Calculated properties

crystal; symmetry; theory; field gradient's asymmetry (O)
CeYZn2As2O2; P4mm; r2SCAN; 0.07